{"compound": "CaMgSi2O6 (amorphous)", "system": "one N2 molecule, at one cell's bottleneck, in a ring of 2 Ca, 1 Mg, 4 Si and 7 O atoms, centred 2.17 Å from the nearest atom of the undisturbed glass, closest contact N to O 2.43 Å", "method": "r2SCAN+rVV10", "remark": "a learned potential made the glass; bonds of the glass change", "hopping distance for the barrier crossing [Å]": 6.9, "largest net atomic displacement in the glass network on barrier crossing [Å]": 0.1, "energy barrier for that single jump from its higher-energy side at coarser settings [eV]": 1.71, "diffusion barrier of that individual hop from its more stable site, with coarser settings [eV]": 1.78}
{"compound": "HfAl2O5 (amorphous)", "system": "one triplet O2 molecule, at one cell's bottleneck, in a ring of 4 Al, 1 Hf and 5 O atoms, centred 1.74 Å from the nearest atom of the undisturbed glass, closest contact O to O 2.27 Å", "method": "r2SCAN+rVV10", "remark": "a learned potential made the glass; the search can miss sites where the gas takes an electron or reacts; for the intact gas, which may also react with the glass", "hopping distance for the barrier crossing [Å]": 1.2, "largest net atomic displacement in the glass network on barrier crossing [Å]": 0.4, "energy barrier for that single jump from its higher-energy side at coarser settings [eV]": 0.15, "diffusion barrier of that individual hop from its more stable site, with coarser settings [eV]": 0.17}